Computed values

AuI (001)/GaAs (110) interface / r²SCAN+rVV10 with HSE06 band edges / valence offset (film less substrate): -0.0586 eV / conduction offset (film less substrate): 0.737 eV
Ag(001) on W2C(111) (ζ-Fe2N structure) / r²SCAN+rVV10 / work of separation: 2.35 J/m² / work of adhesion (at most twice the metal's surface energy): 2.35 J/m² / contact angle: 35.8 degrees / spacing: 1.82 Å
Ga3PO7 (11-20)/SnO2 (100) interface / r²SCAN+rVV10 with HSE06 band edges / valence offset (film less substrate): 0.371 eV / conduction offset (film less substrate): 2.99 eV
Mg2PN3 (100) on a Zn2PN3 (100) substrate / r²SCAN+rVV10 / work of separation: 3.36 J/m² / shortest distance across: 2.02 Å / interface dipole: -1.87 eV
rutile-structured SiO2 (110) covered by Sn (100) / r²SCAN+rVV10 with HSE06 band edges / electron barrier: 3.31 eV
Fm-3m CoSi2(110) on Cmcm NaAlF4(010) / r²SCAN+rVV10 (remark: this method failed a lab check: work of separation) / work of separation: 0.350 J/m²
Au (110)/AlGaAs2 (112) [zincblende (110)] interface, fit 2 / r²SCAN+rVV10 with HSE06 band edges (remark: this method failed a lab check: a barrier's change between two metals on one substrate) / electron barrier: 1.02 eV / hole barrier: 0.727 eV
Sr3In2Ge (Cmcm) / r²SCAN / volume: 33.7 Å³ per atom